Computed values

compound & system & functional & remark & result \\
\hline
a-HfO2 with an OH site density of 6.7 sites/nm² & HfI4 adsorbed on a full inhibitor layer of (dimethylamino)trimethylsilane (bound by SiMe3(NMe2) + H* → SiC3H9* + C2H7N; 2.5 per nm²), 1.19 nm² cell & transition-state theory on HSE06-D3(BJ)//r2SCAN+rVV10 & not checked against measurements; one patch of a glass that a learned potential made; with estimated vibrations & Arrhenius activation energy of molecular desorption (250 °C) 1.61 eV; log10 of the rate constant of molecular desorption in s⁻¹ (150 °C) -0.6; log10 of the rate constant of molecular desorption in s⁻¹ (250 °C) 3.1; log10 of the rate constant of molecular desorption in s⁻¹ (350 °C) 5.6 \\
clean (100) surface of TiN & reaction SiMe2(C2H4CF3)(NMe2) → C7H15F3NSi* + H* (by C-H scission, on the surface's metal atoms; SiMe2(C2H4CF3)(NMe2) = (dimethylamino)dimethyl(3,3,3-trifluoropropyl)silane), 1.16 nm² cell & RPBE//r2SCAN+rVV10 & not checked against measurements & reaction energy (from the separated reactants to the adsorbed products) 1.55 eV \\
bare W(110) & dicarbonyl(methylcyclopentadienyl)(nitrosyl)molybdenum adsorbed on a full inhibitor layer of aniline (bound by aniline → C6H6N* + ½ H2; 2.7 per nm²), less one molecule per cell,, 1.48 nm² cell & r2SCAN+rVV10 & not checked against measurements & molecular adsorption energy (negative if bound) -1.20 eV \\
methylated amorphous SiO2 (a model of SiOCH), with 2.8 Si-CH3 and 1.4 OH per nm² & bis(N,N'-diisopropylacetamidinato)cobalt adsorbed, 1.45 nm² cell, gas at 10 Pa & transition-state theory on ωB97M-V//r2SCAN+rVV10 & not checked against measurements; one patch of a glass that a learned potential made; the slab may have a lower form & log10 of the equilibrium fractional coverage by the intact molecule, ignoring reactions (250 °C) -5.7 \\
bare (0001) face of ruthenium & reaction C8H18O3P* + H2O → OctPO3H2 + OH* at a full inhibitor layer of octylphosphonic acid (bound by OctPO3H2 → PC8H18O3* + ½ H2; 5.7 per nm²), 1.57 nm² cell, gas at 10 Pa & transition-state theory on optB88-vdW//r2SCAN+rVV10 & r2SCAN+rVV10 missed its lab check on layers' densities and losses; a higher saddle may lie on the way; includes a rearrangement of the surface; other bonds change too & Arrhenius activation energy of the reaction from the adsorbed state (250 °C) 3.09 eV; log10 of the rate constant of the reaction from the adsorbed state in s⁻¹ (250 °C) -17.2 \\
bare Cu(100) & reaction Ru(EtCp)2 → C14H17Ru* + H* (by C-H scission; Ru(EtCp)2 = bis(ethylcyclopentadienyl)ruthenium) at a full inhibitor layer of aniline (bound by aniline → C6H6N* + ½ H2; 3.9 per nm²), less one molecule per cell,, 1.01 nm² cell, gas at 10 Pa & transition-state theory on r2SCAN+rVV10 & not checked against measurements; the inhibitors move aside, over an unknown barrier; with estimated vibrations & log10 of the reverse rate constant in s⁻¹ (250 °C) 5.3; log10 of the reaction probability per collision (250 °C) -10.0 \\
bare (110) face of molybdenum & reaction C11H19O2* + H2 → Hthd + H* at a full inhibitor layer of 2,2,6,6-tetramethyl-3,5-heptanedione (enol) (bound by Hthd → C11H19O2* + ½ H2; 1.3 per nm²), 1.54 nm² cell, gas at 10 Pa & transition-state theory on optB88-vdW//r2SCAN+rVV10 & r2SCAN+rVV10 missed its lab check on layers' densities and losses; a bond of the adsorbed molecule is much longer than in the gas; a higher saddle may lie on the way & Arrhenius activation energy of the reaction from the adsorbed state (250 °C) 1.10 eV; log10 of the rate constant of the reaction from the adsorbed state in s⁻¹ (250 °C) 1.7 \\